Simulation summary

Within HSE06, a Si_Hf-V_O pair in monoclinic HfO2 (space group P21/c) (on the O site with 3 Hf neighbours at a mean 2.08 Å, net spin 0 μB at charge -2 and 1 μB at charge -3, in a metastable form at charge -3) (remark: it has rearranged away from the named sites; one charge is never the lowest (negative U); such energies were too low in their lab check) is found to have a vertical excitation energy from the defect level to the CBM, initial charge state -3 of 1.35 eV.